At the PBEsol level, TiSnS4 [I-4] (remark: without LO-TO splitting) shows a top optical phonon of 421 cm-1. According to PBEsol, CaCdC2O6 [R-3] (remark: without LO-TO splitting) has a top optical phonon of 1410 cm-1. At the LDA level, intermetallic LiMgAgSn [F-43m] (remark: without LO-TO splitting) shows a top optical phonon of 309 cm-1. According to PET-OMat-S (machine-learned potential), GaAl2AsN4 [I-42m] (remark: without LO-TO splitting) has a top optical phonon of 622 cm-1. At the PBEsol level, Ga2AlN3 [P3m1] (+1% biaxial strain in the (0001) plane) (remark: without LO-TO splitting) shows a top optical phonon of 738 cm-1. According to PET-OMAD-S (machine-learned potential), AlBNP [R3m] (remark: without LO-TO splitting) has a top optical phonon of 830 cm-1. According to PET-MAD-S 1.6 (machine-learned potential), intermetallic RuIrAgTi [P3m1] (remark: without LO-TO splitting) has a top optical phonon of 215 cm-1. According to PET-MAD-S 1.6 (machine-learned potential), the strontium zinc phosphide Sr2ZnP2 [I4/mmm] (remark: without LO-TO splitting) has a top optical phonon of 416 cm-1. According to PBEsol, HfSiC2 [R3m] (remark: without LO-TO splitting) has a top optical phonon of 782 cm-1. According to PBEsol, intermetallic TiTaAl2 [P4/mmm] (remark: without LO-TO splitting) has a top optical phonon of 311 cm-1. At the PBEsol level, intermetallic TiCuAl [I4mm] (remark: without LO-TO splitting) shows a top optical phonon of 305 cm-1. At the PBEsol level, the calcium molybdenum arsenide CaMo2As2 [I4/mmm] (remark: without LO-TO splitting) shows a top optical phonon of 276 cm-1. According to PBEsol, intermetallic MgAg2Cd [Fm-3m] (remark: without LO-TO splitting) has a top optical phonon of 217 cm-1. According to PET-OMAD-S (machine-learned potential), TiTaGe2 [R-3m] (remark: without LO-TO splitting) has a top optical phonon of 285 cm-1. At the SevenNet-0 (machine-learned potential) level, intermetallic PtCuAl3 [P3m1] (remark: without LO-TO splitting) shows a top optical phonon of 325 cm-1. According to PBE, B2 ZrRu (remark: without LO-TO splitting) has a top optical phonon of 181 cm-1. At the PBEsol level, Al2BN3 [I-4m2] (remark: without LO-TO splitting) shows a top optical phonon of 973 cm-1. At the PBEsol level, CaZnC2O6 [R-3] (remark: without LO-TO splitting) shows a top optical phonon of 1412 cm-1. At the PET-OMAD-S (machine-learned potential) level, the beryllium lead tin selenide BePbSnSe3 [P3m1] (remark: without LO-TO splitting) shows a top optical phonon of 446 cm-1. According to GFN1-xTB (tight binding), Al4As3Sb [I-42m] (remark: without LO-TO splitting) has a top optical phonon of 356 cm-1. At the PBEsol level, the sodium mercury selenide Na2HgSe2 [I4/mmm] (remark: without LO-TO splitting) shows a top optical phonon of 257 cm-1. According to PBEsol, hcp Ag [P63/mmc] (remark: without LO-TO splitting) has a top optical phonon of 178 cm-1. At the PBEsol level, intermetallic LiMg [P-6m2] (remark: without LO-TO splitting) shows a top optical phonon of 313 cm-1. At the optB88-vdW level, intermetallic NbMo [Pm-3m] (remark: without LO-TO splitting) shows a top optical phonon of 246 cm-1.